{"formula": "Rb2Mg3Br8", "sg": "C2/m", "xc": "DFT-HSE06", "theoretical least direct gap [eV]": 5.18, "theoretical band gap with spin-orbit coupling [eV]": 5.05}
{"formula": "CeRu3Si2", "sg": "P6/mmm", "xc": "DFT-r2SCAN", "elastic constant (C11) [GPa]": 296, "elastic constant (C12) [GPa]": 61.9, "elastic constant (C13) [GPa]": 187, "elastic constant (C33) [GPa]": 231, "elastic constant (C44) [GPa]": 116}
{"formula": "Li2Pd(SO4)2", "sg": "P-1", "xc": "DFT-r2SCAN", "formation energy [eV per atom]": -1.60}
{"formula": "Ca2Al7", "sg": "R-3m", "xc": "DFT-r2SCAN", "mean Bader charge (Ca) [e]": 1.30, "mean Bader charge (Al) [e]": -0.37}
{"formula": "SnTe2", "sg": "Pbca", "xc": "r²SCAN+rVV10", "sunlight absorbed by an opaque piece [%]": 58, "daylight through a 10 nm film [%]": 33, "mean interband ε2 from 800 to 2500 nm": 12}
{"formula": "Rh2VO6", "sg": "P321", "xc": "DFT-r2SCAN", "volume [Å³ per atom]": 10.0}
{"formula": "Ca2AuZn2", "sg": "C2/m", "xc": "DFT-r2SCAN", "plasma frequency [eV]": 3.75, "rms Fermi velocity [×10⁵ m/s]": 4.87, "resistivity times mean free path [×10⁻¹⁶ Ω m²]": 18.7, "lowest plasma frequency [eV]": 2.65, "highest plasma frequency [eV]": 4.68, "resistivity times mean free path along best axis [×10⁻¹⁶ Ω m²]": 12.4}
{"formula": "melilite-type Y2Be2GeO7", "xc": "DFT-r2SCAN", "shear modulus [GPa]": 88.2, "Young's modulus [GPa]": 225, "Poisson ratio": 0.27, "density [g/cm³]": 4.83, "hydrostatic bulk modulus [GPa]": 165, "universal anisotropy index": 0.11}
{"formula": "Ba2ScPt4Sn3", "sg": "P-4m2", "xc": "DFT-r2SCAN", "states at the Fermi level [per eV per atom]": 0.49}
{"formula": "Pd3Cu2Ag3", "sg": "Immm", "xc": "DFT-r2SCAN", "interband ε2 (3 eV)": 9.5, "interband ε2 (5 eV)": 4.8}
{"formula": "Ca3RhGa3Ge2", "sg": "P-62m", "xc": "DFT-r2SCAN", "electrons per atom (filled shells, Rh 4d)": 8.5, "band centre from the Fermi level (filled shells, Rh 4d) [eV]": -2.04, "electrons per atom (filled shells, Ga 4s)": 1.2, "band centre from the Fermi level (filled shells, Ga 4s) [eV]": -6.35, "electrons per atom (filled shells, Ga 4p)": 2.3, "band centre from the Fermi level (filled shells, Ga 4p) [eV]": -3.03}
{"formula": "Ti4Fe8GeSi3", "sg": "R-3m", "xc": "DFT-r2SCAN", "r2SCAN gap without the coupling [eV]": 0.71}
{"formula": "Ta3WCr8", "sg": "P3m1", "xc": "DFT-r2SCAN", "interband ε2 (3 eV)": 26, "interband ε2 (5 eV)": 15}
{"formula": "Tl2YNpO6", "sg": "Fm-3m", "xc": "DFT-HSE06", "theoretical least direct gap [eV]": 1.66, "theoretical band gap with spin-orbit coupling [eV]": 1.42, "theoretical least direct gap with spin-orbit coupling [eV]": 1.42}
{"formula": "LaP6N12H4", "sg": "Aem2", "xc": "DFT-r2SCAN", "theoretical least direct gap [eV]": 0.93}
{"formula": "ZrCl2", "sg": "P-1", "xc": "r²SCAN+rVV10", "electron density of states mass [m_e]": 6.5, "effective density of conduction states at 300 K [per cm³]": 4.1e+20, "distance to the next conduction band of its spin [eV]": 0.35, "hole mass [m_e]": 3.5, "hole density of states mass [m_e]": 5.0, "effective density of valence states at 300 K [per cm³]": 2.8e+20}